Relaxed structures from a DFT study of the recoil ejection of Hf from the surface of hydroxylated monoclinic HfO2(001), with 7.6 bridging OH per nm², then modified (OH replaced by F: 5.7 per nm²)

They can include metastable forms, forms that only their symmetry keeps from distorting, and reference structures, such as a clean host or a free molecule. Many lattices were held, and may come from another functional. Learned potentials proposed many of the starting structures, and made any amorphous part.

A slab (6 F, 10 H, 32 Hf and 66 O atoms), relaxed in r2SCAN with the first 36 atoms held:
114
Lattice="10.179 0 0 0 10.3684 0 0 0 24.9" pbc="T T F"
H 3.292 1.962 2
H 8.381 1.962 2.001
H 3.289 7.146 2
H 8.379 7.145 2
O 3.831 1.323 2.473
O 8.92 1.323 2.473
O 3.829 6.508 2.472
O 8.919 6.507 2.472
H 0.565 0.193 2.641
H 5.654 0.192 2.641
H 0.564 5.377 2.64
H 5.653 5.374 2.643
O 4.339 3.886 2.775
O 9.429 3.885 2.775
O 4.34 9.069 2.774
O 9.429 9.069 2.774
O 1.188 0.791 3.1
O 6.277 0.791 3.099
O 1.187 5.975 3.099
O 6.276 5.973 3.1
Hf 2.993 4.966 3.691
Hf 8.083 4.966 3.691
Hf 2.994 10.15 3.691
Hf 8.083 10.15 3.691
Hf 5.069 2.405 3.925
Hf 10.159 2.406 3.925
Hf 5.069 7.59 3.924
Hf 10.158 7.59 3.924
O 1.733 3.438 4.218
O 6.823 3.437 4.218
O 1.733 8.621 4.218
O 6.823 8.621 4.218
O 3.591 1.225 5.029
O 8.681 1.225 5.029
O 3.591 6.409 5.028
O 8.681 6.409 5.028
O 4.026 3.889 5.314
O 9.115 3.889 5.314
O 4.026 9.073 5.313
O 9.115 9.074 5.314
O 0.817 1.638 5.825
O 5.907 1.638 5.823
O 0.817 6.822 5.824
O 5.907 6.822 5.823
Hf 2.458 2.769 6.194
Hf 7.548 2.77 6.195
Hf 2.458 7.953 6.194
Hf 7.547 7.954 6.194
Hf 4.702 0.221 6.651
Hf 9.791 0.221 6.653
Hf 4.702 5.406 6.651
Hf 9.791 5.405 6.653
O 1.291 4.248 6.95
O 6.381 4.249 6.95
O 1.291 9.432 6.95
O 6.381 9.433 6.95
O 3.137 1.331 7.589
O 8.227 1.331 7.592
O 3.137 6.515 7.589
O 8.227 6.516 7.591
O 3.617 3.845 7.884
O 8.705 3.846 7.885
O 3.617 9.029 7.884
O 8.705 9.031 7.885
O 0.376 0.918 8.51
O 5.467 0.924 8.502
O 0.376 6.103 8.509
O 5.467 6.108 8.502
Hf 2.051 4.942 8.811
Hf 7.139 4.942 8.813
Hf 2.051 10.126 8.811
Hf 7.139 10.126 8.813
Hf 4.292 2.397 9.263
Hf 9.378 2.397 9.266
Hf 4.292 7.582 9.263
Hf 9.378 7.581 9.266
O 0.848 3.522 9.628
O 5.935 3.527 9.629
O 0.848 8.706 9.628
O 5.935 8.711 9.629
O 2.728 1.267 10.158
O 7.797 1.272 10.164
O 2.728 6.452 10.158
O 7.797 6.456 10.164
O 3.157 3.932 10.454
O 8.26 3.927 10.458
O 3.157 9.116 10.454
O 8.26 9.111 10.457
O 5.043 1.679 11.215
O 10.111 1.724 11.211
O 5.043 6.863 11.215
O 10.111 6.909 11.211
Hf 1.638 2.78 11.54
Hf 6.766 2.752 11.535
Hf 6.766 7.936 11.535
Hf 1.638 7.964 11.539
Hf 8.808 0.246 11.792
Hf 3.719 0.253 11.768
Hf 3.719 5.438 11.768
Hf 8.808 5.431 11.792
F 5.408 4.247 12.231
F 5.408 9.431 12.231
O 0.419 4.372 12.364
O 0.419 9.556 12.364
O 2.381 1.327 12.678
O 7.576 1.413 12.704
O 2.381 6.511 12.678
O 7.576 6.598 12.704
H 1.036 4.969 12.838
H 1.036 10.153 12.838
F 2.865 3.908 12.926
F 7.831 3.971 12.908
F 2.865 9.092 12.926
F 7.831 9.156 12.908
